Crystal; Symmetry; System; Theory; E_vac − EF [eV]
CaO4Sc3(0001); R-3m; -; DFT-r2SCAN; 3.5
GeSi9Ta2W3(110); I4mm; -; r2SCAN+rVV10; 4.3
LiScAu; Cmcm; (010) surface; r2SCAN+rVV10; 2.6
AsErPd5(001); P4/mmm; -; DFT-r2SCAN; 5.2
tetragonal pentamolybdenum trisilicide(112); I4/mcm; -; DFT-r2SCAN; 4.2
Nb3BN; R-3; (11-23) surface; DFT-r2SCAN; 4.0
Fe3Ni(111); Pm-3n; -; DFT-r2SCAN; 4.1
manganese tetraboride(121); Immm; -; DFT-r2SCAN; 5.0
Se2SiY3(001); Immm; -; DFT-r2SCAN; 2.9
Dy5Ga2Sn9(118); Immm; -; DFT-r2SCAN; 3.8
OsReTaTi(01-18); R-3m; -; DFT-r2SCAN; 4.8
V2BeSi3; C2221; (100) surface; DFT-r2SCAN; 4.1
N5Sc2YZr2(101); C2/m; -; DFT-r2SCAN; 1.9
InSn2Te2Se; Imm2; (010) surface; DFT-r2SCAN; 4.3
Hf2NZr(110); Cmmm; -; DFT-r2SCAN; 3.7
CoGeZr(210); Pnma; -; DFT-r2SCAN; 4.2
Mo2CH; R-3m; (10-11) surface; DFT-r2SCAN; 4.1
CaCu2KSb2(11-22); P-3m1; -; r2SCAN+rVV10; 3.9
Ta3Si2N6; R-3m; (0001) surface; r2SCAN+D4; 5.2
Hf2Ni(111); I4/mcm; spin polarisation off; DFT-r2SCAN; 3.8
CaInSn; P63/mmc; (0001) surface; DFT-PBEsol; 2.3
ErNiSi2Zn(110); I-4m2; spin polarisation off; DFT-r2SCAN; 4.2
Zr6N5; C2/m; (101) surface; DFT-r2SCAN; 2.6
marcasite-type ruthenium diphosphide(101); -; -; DFT-r2SCAN; 5.0